Computed values

According to r²SCAN, interstitial O near the interface of SiO2 on Si0.5Ge0.5(001) strained to Si (3.7 Å into the amorphous SiO2 from interface 2, bonded to 1 O + 1 Si at charge 0, bonded to 2 Si at charge -2) (remark: one site in one model; one charge is only metastable; its depth differs with its charge; the same calculation in HSE06 missed its lab check) has a trap energy E$_T$ − E$_V$ for the 0/-1 transition, with respect to the Si$_{0.5}$Ge$_{0.5}$ valence band of -0.83 eV.